First-principles data

Compound	Space group	Functional	Result
monoclinic RuPdPt2Ge4	Pm, monoclinic	SevenNet-0 (machine-learned potential)	bulk modulus 124 GPa
trigonal Ta2Mo4CN5	P3m1, trigonal	GGA-PBEsol	density of states within about 0.4 eV of the Fermi level 0.391 states/eV per atom